First-principles data

Crystal	Space group	System	Functional	Remark	Result	measured
CoPtSe4	P2/c	-	DFT (r2SCAN)	doubtful: it includes the strain energy of another functional's geometry	total-energy difference E − E(ordered P2/m) -1.710 meV per atom	-
ZrCr₂AlC₂	P6₃/mmc, no. 194	-	DFT (r2SCAN)	-	bulk modulus B 152 GPa	-
ZrSnSe₂S₂	P4̄, no. 81	at 4.5 GPa	DFT (r2SCAN)	-	calculated E_g (direct) 1.192 eV	-
AgTi7	Fm-3m	-	GFN1-xTB (tight binding)	-	cell volume per atom 17.2 A^3/atom	-
Hf₃ZrS₅Se₃	P3m1, no. 156	-	rev-vdW-DF2	-	cell volume per atom 23.1 A^3/atom	-
Sn₃SiS₄Se₄	P2/m, no. 10	-	HSE06+D3	-	calculated E_g (direct) 1.794 eV	-
K₂TaSBr₅	I4mm, no. 107	-	evGW@r2SCAN	-	calculated E_g (direct) 4.633 eV	-
Rb4TlH5	R-3m	-	vdW-DF2	doubtful: it includes the strain energy of another functional's geometry	ΔH_f -0.18 eV per atom	-
Mg4Ga2N	I41/amd	-	mBEEF	-	calculated energy band gap 0.00 eV	-
MgFePdPt	Pmma	Pmma order with 75% unlike pairs	DFT-PBEsol	-	DOS within ~0.4 eV of E_F 0.684 states/eV per atom; spin polarization P close to the Fermi level -61.44 %; maximum local spin moment 3.040 μB; total-energy difference E − E(ordered Pmmm) -2.967 meV per atom	-
Ti₃Pt	Pm3̄m, no. 221	-	DFT (LDA)	-	calculated energy band gap 0.00 eV	Ti3Pt (A15): band gap 0 eV (a metal, no gap)
V6MnCo	Cmmm	-	DFT (r2SCAN)	-	DOS within ~0.4 eV of E_F 0.851 states/eV per atom	-